Calculated properties

Crystal; Symmetry; System; Theory; Remark; Result
otherwise bare Si(111) (2×2) adatom surface; -; reaction Br* + H* → HBr(g) (recombinative desorption) at an adatom and the nearest rest atom (Si-Br and Ge-H), 1.54 nm² supercell; rev-vdW-DF2//r2SCAN+rVV10; not checked against measurements; "reaction energy (to the separated products) 1.97 eV; reaction energy (to the adsorbed products, before desorption) 1.60 eV; desorption energy of the gaseous product 0.36 eV"
the reaction CH3CH(CH3)NH2* → CH3CH(CH3)NH* + H* on Ni/Si-terminated NiSi(111); -; -; RPBE//rev-vdW-DF2; -; "activation barrier from the adsorbed reactant 0.87 eV; energy of the transition state relative to the gas-phase reactant 0.08 eV"
monoclinic Sr3Ge2N2; P2_1/m; geometry optimized at the r²SCAN level, axis convention b < a < c; r2SCAN + Boltzmann transport with a constant mean free path; "this method missed its lab check; so anisotropic that a polycrystal's value can lie far from the mean; numerically unsure, as it hardly conducts in one direction"; ordinary weak-field Hall coefficient at 295 K (negative if electron-like) (averaged over directions) 2.22 ×10⁻¹⁰ m³/C
gaseous Nb(iBu)Cl4; -; -; PBE0-D3(BJ); -; "Nb-C distance (centre to ligand) 2.146 Å; shortest Nb-Cl distance (centre to ligand) 2.260 Å; longest Nb-Cl distance (centre to ligand) 2.306 Å; intrinsic atomic orbital charge on the central Nb 1.30 e; Bader charge on the central Nb 2.32 e"
amorphous Al2O3 surface bearing 7.2 OH groups per nm²; -; "reaction O-[C3H9Si]* + GaMe3 → O-GaMe2* + [C3H9Si]Me (GaMe3 = trimethylgallium) at a full inhibitor layer of (dimethylamino)trimethylsilane (bound by SiMe3(NMe2) + H* → SiC3H9* + C2H7N; 2.7 per nm²), less one molecule per cell,, surface cell area 1.11 nm²"; optB88-vdW//r2SCAN+rVV10; "not checked against measurements; an unconfirmed saddle; one patch of a glass that a learned potential made; the slab has a lower form"; "transition-state energy (relative to the separated reactants) 0.94 eV; activation barrier (from the adsorbed state) 2.26 eV"
amorphous In-Ga-Zn-O (In:Ga:Zn = 2:3:1); -; "Ga atom (bonded to 4 O; 3.70 Å from the defect) at interstitial H (charge +1; as a hydroxyl; nearest metals Ga at 2.6 Å, Zn at 2.6 Å, Ga at 2.6 Å, Ga at 2.9 Å and Ga at 3.3 Å)"; r²SCAN; "such values missed their lab check; a learned potential made the glass"; "quadrupole coupling C_Q of ⁷¹Ga -8.8 MHz; field-gradient asymmetry η 0.62"
Si–N bond cleavage by H3PO4 together with H3O⁺ in the silicon nitride cluster model Si(NH2)3-NHSiH3 in aqueous solution; -; 3 additional explicit water molecules, 1 M preassociated etchant, associative pathway; LC-ωPBE-D3(BJ)/SMD//B3LYP-D4; "this method missed its lab check; probably overstates the barrier, as another protonated group would leave first; ωB97M-V's Si-N barriers are far below those from measured etch rates"; "Gibbs energy barrier at 25 °C (largest rise from the reactants or any minimum reached first) 51.0 kJ/mol; log10 of the Eyring rate per bond in s⁻¹ (25 °C, 1 mol/L of preassociated etchant) 3.9"
amorphous HfO2 between TiN(001) electrodes with 5.2 more O per nm²; -; "Hf atom (bonded to 7 O at 2.05 to 2.40 Å; 2.5 Å from the defect's centre; 3.5 Å into the amorphous HfO2 from the electrode's outer plane) at an O vacancy (2.1 Å into the amorphous HfO2 from the electrode's outer plane) in a stack"; PBEsol ΔSCF on r2SCAN geometries; "atoms' shifts narrowly missed their lab check; one small model of the interface; the stack has a lower, rebuilt form; the shift's zero is unsure by a few tenths of an eV; the frozen core made Hf's shifts 21% too large in test molecules"; "core-level Hf 4f binding-energy shift (relative to the mean line 3 to 5.5 Å from the metal in the amorphous HfO2 without the defect) 0.49 eV; initial-state part of the Hf 4f shift (relative to the mean line 3 to 5.5 Å from the metal in the amorphous HfO2 without the defect) 0.70 eV; final-state (screening) part of the Hf 4f shift (relative to the mean line 3 to 5.5 Å from the metal in the amorphous HfO2 without the defect) -0.21 eV"
cubic Mo; Im-3m; freestanding 0.73-nm-thick (111)-oriented thin film, number of atomic layers N = 8; r²SCAN; -; "relaxed interlayer spacing (layers 1 and 2 from the top) 0.756 Å; relaxed interlayer spacing (layers 2 and 3 from the top) 0.776 Å; relaxed interlayer spacing (layers 3 and 4 from the top) 0.960 Å"
Pca2₁ ZrO2 with Y on 3.12% and Ta on 3.12% of the cation sites; -; fully relaxed, single Zr30YTaO64 SQS; PBEsol; not checked against measurements; mean optical permittivity 5.51
gaseous InClI2; -; name: chlorodiiodoindium; B2GP-PLYP-D3(BJ)//ωB97X-D3(BJ); "not checked against measurements; probably a little low, as the bonds to iodine come out too short"; "vertical electron affinity 1.20 eV; anion vertical detachment energy 3.15 eV"
Ni-doped orthorhombic Pbcn HfO2 with 6.25% of cation sites doped and charge-compensating O vacancies on 3.12% of O sites; -; fully relaxed, single Hf30Ni2O62 SQS; r2SCAN+rVV10; -; "effective coordination number of Ni 4.9; mean bond length of Ni 2.022 Å; effective coordination number of Hf 5.7; mean bond length of Hf 2.075 Å; effective coordination number of O 2.9; mean bond length of O 2.074 Å"
nickel cluster (n = 4) on a bare AlN(10-10) substrate; -; energetically best mounded or standing shape; r2SCAN+rVV10; -; "shortest Ni-Ni distance within the cluster 2.27 Å; shortest distance to a surface N atom 1.90 Å; net Bader charge on the cluster -0.44 e; net Hirshfeld spin moment on the cluster 0.0 μB; adhesion energy against the free cluster frozen in this shape (positive if bound) 7.74 eV"
the gas-phase dissociation IrCp(CO)(NH3) → IrCp(NH3) + CO; -; -; B2GP-PLYP-D3(BJ)//ωB97X-D3(BJ); not checked against measurements; bond dissociation energy at 0 K 3.17 eV
gas-phase ion-pair formation e⁻ + GaMe3(NHMe2) → GaMe2(NHMe2)⁺ + CH3⁻ + e⁻; -; -; ωB97M-V//ωB97X-D3(BJ); not checked against measurements; thermochemical threshold energy at 0 K 8.04 eV
cubic InP; F-43m; under [100] uniaxial tensile stress; RPBE; not checked against measurements; engineering tensile strain at the peak stress 35 %
amorphous InGaZnO4 of low density (4.75 g/cm³); -; O atom (bonded to 2 In and 1 Ga at 1.88 to 2.19 Å), defect-free, quenched sample 4; LAK on r2SCAN geometries; "such values missed their lab check; a learned potential made the glass"; quadrupole coupling C_Q of ¹⁷O 4.31 MHz
gas-phase reaction Ru(EtCp)(dmpd) + Si(OH)4 → Ru(OSi(OH)3)(dmpd) + EtCpH; -; "second reactant: a molecular model of a silanol, in a model with no Si-H; surface modeled: silica; EtCpH: 1-ethylcyclopentadiene, dmpd: 2,4-dimethylpentadienyl"; PBE0-D3(BJ)//ωB97X-D3(BJ); "not checked against measurements; the new group bends back onto the metal, which a surface may not allow"; reaction enthalpy at 298 K 191.9 kJ/mol
the gas-phase dissociation SbH2(NEtMe) → SbH2 + NEtMe; -; -; PBE0-D3(BJ)//ωB97X-D3(BJ); not checked against measurements; bond dissociation energy at 0 K 1.91 eV
2H-MoTe2 (P63/mmc) with a substitutional Nb_Mo density of 4.1×10²⁰ cm⁻³ (3.12% of the Mo sublattice); -; layered bulk crystal, periodic neutral dopants, pristine r2SCAN+rVV10 cell, no SOC; r2SCAN on r2SCAN+rVV10 geometries; "the same calculation in HSE06 missed its lab check; the sampled k-points may miss some valleys"; "optical effective mass (undoped host with as many holes in jellium) 1.33 m_e; unscreened plasma energy (undoped host with as many holes in jellium) 0.647 eV"
diamond-cubic Ge; -; defect pair of hydrogen in an interstitial position and the vacancy, experimental lattice constants, q = -3; r²SCAN; "such values missed their lab check; one k-point can split like atoms by about 0.3 eV"; "initial-state Ge 2p binding-energy shift from the perfect crystal (one atom 2.1 Å from the defect's centre) -0.88 eV; initial-state Ge 2p binding-energy shift from the perfect crystal (one atom 2.2 Å from the defect's centre) -1.05 eV; initial-state Ge 2p binding-energy shift from the perfect crystal (mean over 2 atoms 2.3 Å from the defect's centre) -1.16 eV; initial-state Ge 2p binding-energy shift from the perfect crystal (mean over 3 atoms 3.6 Å from the defect's centre) -0.53 eV; initial-state Ge 2p binding-energy shift from the perfect crystal (mean over 6 atoms 3.9 Å from the defect's centre) -0.72 eV; initial-state Ge 2p binding-energy shift from the perfect crystal (one atom 4.3 Å from the defect's centre) -0.74 eV"
bare Ru(0001); -; O atom (bonded to C, and to 2 Ru of the surface) of intact adsorbed HCHO, coverage 0.99 per nm²; r2SCAN ΔSCF on r2SCAN+rVV10 geometries; not checked against measurements; "core-level O 1s binding-energy shift (relative to O bonded to C in gaseous HCHO, after adding the adsorbate-free surface's work function) -3.85 eV; initial-state part of the O 1s shift (relative to O bonded to C in gaseous HCHO, after adding the adsorbate-free surface's work function) 1.15 eV; final-state (screening) part of the O 1s shift (relative to O bonded to C in gaseous HCHO, after adding the adsorbate-free surface's work function) -5.00 eV"
gas-phase ion-pair formation e⁻ + i-C3F7OCH3 → (CF3)2CFOCH2⁺ + H⁻ + e⁻; -; parent molecule: heptafluoroisopropyl methyl ether; PBE0-D3(BJ)//ωB97X-D3(BJ); not checked against measurements; thermochemical threshold energy at 0 K 11.52 eV
reaction HI* → H* + I* on Al/Ni-terminated NiAl(110) precovered with 4.3 I per nm²; -; supercell area of 0.94 nm²; harmonic transition-state theory on r2SCAN+rVV10//rev-vdW-DF2; "the same calculation in rev-vdW-DF2 missed its lab check on clean surfaces' barriers; any barrier to entering the layer is left out"; log10 of the reaction probability per collision from the gas (300 °C, if the layer doesn't block it) -0.2